crystal	system	functional	remark	result
heavily doped SiGe (F-43m) with 3.12% substitution of Si by P ([P] = 7.3×10²⁰ cm⁻³)	long-range-ordered alloy, regularly spaced neutral dopants, constrained to the pristine r2SCAN cell, no SO coupling	LAK on r2SCAN geometries	not checked against measurements	zone-folding-corrected Fermi velocity ratio vF(doped)/vF(undoped band) 0.93; Bloch character of the unfolded band at the Fermi energy 77 %; relative P weight in the band's Fermi-surface states 7.8 %; host band weight on the substitution site before doping (at the Fermi surface) 1.5 %
clean (110) surface of tungsten	reaction Hf(NMe2)4 → Hf(NMe2)3* + NMe2* (Hf(NMe2)4 = tetrakis(dimethylamido)hafnium) at a full inhibitor layer of 1,3-dimethylimidazol-2-ylidene (bound by IMe → C5H7N2* + ½ H2; 3.4 per nm²), 1.48 nm² surface unit cell, gas-phase pressure of 10 Pa	transition-state theory on rev-vdW-DF2//r2SCAN+rVV10	not checked against measurements; the product can fall back, so it assumes a further step that takes 1 s; with estimated vibrations	log10 of the net turnover frequency in s⁻¹ at 150 °C, neglecting competing reactions -40.6; log10 of the net turnover frequency in s⁻¹ at 250 °C, neglecting competing reactions -36.6; log10 of the net turnover frequency in s⁻¹ at 350 °C, neglecting competing reactions -33.9
polar orthorhombic (Pca21) Hf0.5Zr0.5O2 with Y on 6.25% of the cation sites and compensating vacancies on 1.56% of the O sites	(111) film at -2% biaxial strain, one quasi-random Hf15Zr15Y2O63 cell, uniform polarization reversal with oxygen crossing the cation planes, through Pbcm	r2SCAN meta-GGA	not checked against measurements	barrier height for polarization switching 146.0 meV per formula unit; energy of the switched state relative to the initial state, with the dopant sites unchanged 9.9 meV per formula unit; Ps along c (ΔP/2) 66.6 μC/cm2
H* + SiF* → Si* + HF* on Rh(211)	-	r2SCAN+rVV10//rev-vdW-DF2	not checked against measurements; the slab's lower magnetic state isn't used	reaction energy with each species adsorbed separately 1.84 eV
amorphous oxide with a metal composition of In:Ga:Zn = 5:1:3	O atom (bonded to 2 In and 1 Zn; to 1 In and 2 Zn without the defect; 2.71 Å from the defect) at an O vacancy holding two H (charge 0; as two H on metals; the missing O was bonded to 3 In and 1 Zn; nearest metals In at 2.0 Å, In at 2.5 Å, Zn at 2.5 Å, In at 2.7 Å and In at 2.8 Å)	LAK on r2SCAN geometries	such values missed their lab check; a learned potential made the glass; includes a lasting rearrangement of the glass	electric quadrupole coupling constant C_Q of the O-17 nucleus 4.28 MHz
a free-standing (001) film of 6 cation layers cut from tetragonal (P42/nmc) HfO2	indexed on a 3.6 × 3.6 × 5.2 Å cell, in-plane lattice relaxed, with areas as cut, bare	r2SCAN+rVV10	this method missed its lab check; the film left that phase as it relaxed, and what it became depends on the search	Δd_1,2/d_bulk (cation layers counted from the surface, average of both surfaces) -5.5 %; Δd_2,3/d_bulk (cation layers counted from the surface, average of both surfaces) 5.7 %; Δd_3,4/d_bulk (cation layers counted from the surface, average of both surfaces) -5.9 %
gas-phase dissociative electron attachment e⁻ + GaCl2(OtBu) → GaCl2 + OtBu⁻	-	B2GP-PLYP-D3(BJ)//ωB97X-D3(BJ)	not checked against measurements	thermochemical reaction threshold ΔE(0 K) 2.05 eV
amorphous InGaZnO4 (cooled at 3 K/ps)	In atom (bonded to 5 O; 3.66 Å from the defect) at interstitial H (charge +1; as a hydroxyl; nearest metals Zn at 2.3 Å, Ga at 2.4 Å, Zn at 2.4 Å, In at 2.6 Å and Zn at 2.7 Å)	r2SCAN meta-GGA	not checked against measurements; a learned potential made the glass; without the cell's charged background, about 0.2 eV higher per unit of positive charge; with the core hole its sign may differ	initial-state chemical shift of the In 1s binding energy from its mean in the defect-free film 0.44 eV; initial-state In 1s core-level binding energy shift relative to the same atom in the defect-free structure -0.02 eV
cleavage of hydrogen from surface-bound CH3C(CH2)CH3, with CH3C(CH2)CH2 and H both staying adsorbed, on Mo3Si(110) terminated by silicon	-	r2SCAN+rVV10//rev-vdW-DF2	the same calculation in rev-vdW-DF2 missed its lab check	activation energy (Ea) relative to the adsorbed reactant state 0.62 eV; transition-state energy referenced to the vapor-phase reactant -0.03 eV
bare Mo(110)	tricarbonyl(trimethylenemethane)ruthenium adsorbed on a full inhibitor layer of ethanol (bound by EtOH → C2H5O* + ½ H2; 5.9 per nm²), less one molecule per cell,, 1.54 nm² cell, gas at 10 Pa	transition-state theory on optB88-vdW//r2SCAN+rVV10	not checked against measurements; it binds more strongly between the inhibitors; the reference layer relaxed to a lower form; with estimated vibrations	log10 of the fractional coverage of physisorbed or chemisorbed intact molecules in equilibrium with the gas at 250 °C, not counting reactions -10.7
amorphous SiO2 surface with an OH density of 4.1 nm⁻²	reaction O-[C8H11O2Si]* + HfCp(NMe2)3 → O-Hf(C5H5)(NMe2)2* + [C8H11O2Si]NMe2 (HfCp(NMe2)3 = (cyclopentadienyl)tris(dimethylamido)hafnium) at a full inhibitor layer of trimethoxy(phenyl)silane (bound by SiPh(OMe)3 + H* → SiC8H11O2* + CH4O; 2.1 per nm²), less one molecule per cell,, surface cell area 1.45 nm²	r2SCAN+rVV10	an unconfirmed saddle; one patch of a glass that a learned potential made; the reference layer relaxed to a lower form; the slab has a lower form	TS bond length of the reacting Si–N pair 1.85 Å; TS bond length of the reacting Hf–O pair 2.31 Å; TS bond length of the reacting Si–O pair 2.22 Å; TS bond length of the reacting Hf–N pair 2.31 Å
gas-phase ion-pair formation e⁻ + ZnHMe → ZnH⁺ + CH3⁻ + e⁻	-	ωB97M-V//ωB97X-D3(BJ)	not checked against measurements	thermochemical reaction threshold ΔE(0 K) 10.92 eV